First-principles data

Crystal, Symmetry, Method, Absorption cross section per unit volume of a small sphere in water from 400 to 700 nm [μm²/μm³], Absorption cross section per unit volume of a small sphere in water from 700 to 1350 nm [μm²/μm³]
Ti6FeRh, I4/mmm, r²SCAN, 12, 4.7
LaAg7Ga5, Imm2, r²SCAN, 15, 3.0
Mg2RhAg, Fm-3m, r²SCAN, 25, 4.8
Y3Ni4Zn2, Amm2, r²SCAN, 18, 4.9
ScPdZn11, C2/m, r²SCAN, 13, 4.0
Y3Pd8In, R3m, r²SCAN, 16, 5.3
Zr3NbN4, R-3m, r²SCAN, 52, 0.98
Y2Au2Si3, Cmcm, r²SCAN, 13, 4.7
Li4AgAl, Immm, r²SCAN, 40, 3.5
Ni, P63/mmc, r²SCAN, 12, 3.3
YNbB4, P6/mmm, r²SCAN, 14, 4.9
Sc3MgPd2, P4/mmm, r²SCAN, 29, 7.7
La2RhSe, Cmcm, r²SCAN+rVV10, 17, 7.8
YPd4In3, P4/mmm, r²SCAN, 23, 7.4
FeCoRh6, P4/mmm, r²SCAN, 8.0, 2.1
BaPd2As, I41/amd, r²SCAN+rVV10, 17, 11
CaNi5In7, Imm2, r²SCAN, 14, 5.7
TaNiIrGa, I-4m2, r²SCAN, 9.5, 2.0
MgMnGe, P4/nmm, r²SCAN, 11, 3.2
Sc4Hf3TiN8, R-3m, r²SCAN, 40, 5.3
LaZrSn, I4/mmm, r²SCAN, 16, 5.5
Zr3Sn, Pmmn, r²SCAN, 14, 5.1
Mg2Pt2Ge, C2/c, r²SCAN, 17, 5.1
Pd5PtSn2, Pbam, r²SCAN, 12, 2.4
SrIrAl3, Imma, r²SCAN, 12, 4.1
orthorhombic CaFeO3, -, r²SCAN+U, 16, 12
CaPtBi2, P4/nmm, r²SCAN+rVV10, 25, 4.1
Ca2Pd4GeP3, P-4m2, r²SCAN, 33, 5.6
Ni5GaP2, Immm, r²SCAN, 23, 4.7
La2Zn5In, Cmcm, r²SCAN, 16, 5.3
Mg3Sn5, Cmmm, r²SCAN, 7.7, 1.6
ScRuPtIn, F-43m, r²SCAN, 13, 5.3